Task: estimate the ωB97M-V/SMD//B3LYP-D4 result for the fourth intermediate in the aqueous cleavage of the Hf-O bond of Hf(OH)3-OHf(OH)3 (a cluster model of HfO2) by H2O2 (keeping its O-O bond) (3 further explicit waters, etchant at 1 mol/L, a path on which the metal first binds the new group; at this point: with the bond whole and a new group other than water on the metal).
Answer: Hf-O Wiberg bond order (bond to the leaving group) 0.20, intrinsic atomic orbital charge on the central Hf 1.69 e and intrinsic atomic orbital charge on the leaving O -0.68 e

Task: estimate the ωB97M-V/SMD//B3LYP-D4 result for the intermediate species in Hf–O bond rupture via F⁻ attack on Hf(OH)3-OHf(OH)3 (a molecular model of HfO2) in aqueous medium (3 further explicit waters, etchant at 1 mol/L, a path on which the metal first binds the new group; at this point: with the bond whole and a new group other than water on the metal).
Answer: Hf-O Wiberg bond order (bond to the leaving group) 0.46, intrinsic atomic orbital charge on the central Hf 1.73 e, intrinsic atomic orbital charge on the leaving O -0.82 e and Hf-F Wiberg bond order (new bond) 0.55

Task: estimate the ωB97M-V/SMD//B3LYP-D4 result for the first activated complex in the rupture of the Hf-O bond of the HfO2 model cluster Hf(OH)3-OHf(OH)3 by the F⁻ anion in aqueous medium (no further explicit waters, etchant at 1 mol/L, a path on which the metal first binds the new group; at this point: Hf-F forms).
Answer: Hf-O Wiberg bond order (bond to the leaving group) 0.88, intrinsic atomic orbital charge on the central Hf 1.83 e, intrinsic atomic orbital charge on the leaving O -0.88 e and Hf-F Wiberg bond order (forming bond) 0.05

Q: What does ωB97M-V/SMD//B3LYP-D4 give for the transition state in the aqueous cleavage of the Hf-O bond of Hf(OH)3-OTi(OH)3 (a cluster model of doped or mixed HfO2) by water (3 further explicit waters, in pure water, hydrolysis; at this point: Hf-O breaks)?
A: The Hf-O Wiberg bond order (bond to the leaving group) is 0.07, the intrinsic atomic orbital charge on the central Hf is 1.80 e and the intrinsic atomic orbital charge on the leaving O is -0.79 e.